Computed values

At the DFT (r2SCAN) level, Y$_4$Ni$_2$Ge$_4$Bi in C2/m shows an Y 4d partial density of states at the Fermi level per eV per Y atom of 0.40, a Ni 3d partial density of states at the Fermi level per eV per Ni atom of 0.48, a Ge 4s partial density of states at the Fermi level per eV per Ge atom of 0.015, a Ge 4p partial density of states at the Fermi level per eV per Ge atom of 0.22, a Bi 6s partial density of states at the Fermi level per eV per Bi atom of 0.070 and a Bi 6p partial density of states at the Fermi level per eV per Bi atom of 0.14. At the DFT (r2SCAN) level, LaFeSi2 in R-3m shows a La 5d partial density of states at the Fermi level per eV per La atom of 0.52, a La 4f partial density of states at the Fermi level per eV per La atom of 0.068, a Fe 3d partial density of states at the Fermi level per eV per Fe atom of 0.89 and a Si 3p partial density of states at the Fermi level per eV per Si atom of 0.17. At the DFT (r2SCAN) level, Nb$_3$Mo$_3$B$_4$ in Amm2 shows a Nb 4d partial density of states at the Fermi level per eV per Nb atom of 0.45, a Mo 4d partial density of states at the Fermi level per eV per Mo atom of 0.55 and a B 2p partial density of states at the Fermi level per eV per B atom of 0.094. At the DFT (r2SCAN) level, HfZr$_2$N in Cmc2$_1$ shows a Hf 5d partial density of states at the Fermi level per eV per Hf atom of 0.59, a Zr 4d partial density of states at the Fermi level per eV per Zr atom of 0.72 and a N 2p partial density of states at the Fermi level per eV per N atom of 0.070. According to DFT (r2SCAN), LaIrCuGe2 in I-4m2 has a La 5d partial density of states at the Fermi level per eV per La atom of 0.75, a La 4f partial density of states at the Fermi level per eV per La atom of 0.093, an Ir 5d partial density of states at the Fermi level per eV per Ir atom of 0.96, a Cu 3d partial density of states at the Fermi level per eV per Cu atom of 0.21, a Ge 4s partial density of states at the Fermi level per eV per Ge atom of 0.044 and a Ge 4p partial density of states at the Fermi level per eV per Ge atom of 0.38. At the DFT (r2SCAN) level, PaTcIn in C2/m shows a Pa 6d partial density of states at the Fermi level per eV per Pa atom of 0.32, a Pa 5f partial density of states at the Fermi level per eV per Pa atom of 0.67, a Tc 4d partial density of states at the Fermi level per eV per Tc atom of 0.36, an In 5s partial density of states at the Fermi level per eV per In atom of 0.046 and an In 5p partial density of states at the Fermi level per eV per In atom of 0.18. According to DFT (r2SCAN), Ca$_3$Pd$_5$Zn$_2$ in P4/mbm has a Ca 3d partial density of states at the Fermi level per eV per Ca atom of 0.38, a Pd 4d partial density of states at the Fermi level per eV per Pd atom of 0.15 and a Zn 3d partial density of states at the Fermi level per eV per Zn atom of 0.008. According to DFT (r2SCAN), La3Ir2Ga3 in Cmcm has a La 5d partial density of states at the Fermi level per eV per La atom of 0.76, a La 4f partial density of states at the Fermi level per eV per La atom of 0.11, an Ir 5d partial density of states at the Fermi level per eV per Ir atom of 0.44, a Ga 4s partial density of states at the Fermi level per eV per Ga atom of 0.047 and a Ga 4p partial density of states at the Fermi level per eV per Ga atom of 0.57. According to r2SCAN+rVV10, MnIn$_2$SbSe$_6$ in C2/c has a Mn 3d partial density of states at the Fermi level per eV per Mn atom of 0.42, an In 5s partial density of states at the Fermi level per eV per In atom of 0.010, an In 5p partial density of states at the Fermi level per eV per In atom of 0.034, a Sb 5s partial density of states at the Fermi level per eV per Sb atom of 0.19, a Sb 5p partial density of states at the Fermi level per eV per Sb atom of 0.034 and a Se 4p partial density of states at the Fermi level per eV per Se atom of 0.35. At the DFT (r2SCAN) level, La12SnSi5 in Immm shows a La 5d partial density of states at the Fermi level per eV per La atom of 0.86, a La 4f partial density of states at the Fermi level per eV per La atom of 0.070, a Sn 5s partial density of states at the Fermi level per eV per Sn atom of 0.004, a Sn 5p partial density of states at the Fermi level per eV per Sn atom of 0.10 and a Si 3p partial density of states at the Fermi level per eV per Si atom of 0.095. According to r2SCAN+rVV10, NbPtSe$_4$ in Cm has a Pt 5d partial density of states at the Fermi level per eV per Pt atom of 0.83, a Nb 4d partial density of states at the Fermi level per eV per Nb atom of 0.96 and a Se 4p partial density of states at the Fermi level per eV per Se atom of 0.45. At the DFT (r2SCAN) level, Ni3GeP in Cm shows a Ni 3d partial density of states at the Fermi level per eV per Ni atom of 0.51, a Ge 4s partial density of states at the Fermi level per eV per Ge atom of 0.064, a Ge 4p partial density of states at the Fermi level per eV per Ge atom of 0.28 and a P 3p partial density of states at the Fermi level per eV per P atom of 0.35. According to DFT (r2SCAN), Sc$_2$Rh$_4$Ir$_2$B in I4/mmm has a Sc 3d partial density of states at the Fermi level per eV per Sc atom of 0.24, a Rh 4d partial density of states at the Fermi level per eV per Rh atom of 0.51, an Ir 5d partial density of states at the Fermi level per eV per Ir atom of 0.52 and a B 2p partial density of states at the Fermi level per eV per B atom of 0.13. According to DFT (r2SCAN), Sc$_4$MgIn$_3$ in Pmma has a Sc 3d partial density of states at the Fermi level per eV per Sc atom of 0.75, an In 5s partial density of states at the Fermi level per eV per In atom of 0.009 and an In 5p partial density of states at the Fermi level per eV per In atom of 0.17. At the DFT (r2SCAN) level, ZrFeSi in P4/nmm shows a Zr 4d partial density of states at the Fermi level per eV per Zr atom of 0.65, a Fe 3d partial density of states at the Fermi level per eV per Fe atom of 0.51 and a Si 3p partial density of states at the Fermi level per eV per Si atom of 0.13. At the DFT (r2SCAN) level, MgAuP in P3m1 shows an Au 5d partial density of states at the Fermi level per eV per Au atom of 0.057 and a P 3p partial density of states at the Fermi level per eV per P atom of 0.15.